ErRu2Si2 (I4/mmm), (100) surface, 4.1 Å film
functional: GGA-PBEsol
work function: 4.32 eV

UAs (Pm-3m), (110) surface, 14.6 Å film
functional: GGA-PBEsol
work function: 3.56 eV